DFT results

CsPbBr2Cl (space group No. 123) | PET-OMAD-S (machine-learned potential) | ΔEf: -1.4 eV atom⁻¹
NiAuSn2 (space group P-3m1) | PET-OMat-S (machine-learned potential) | ΔEf: -0.2 eV atom⁻¹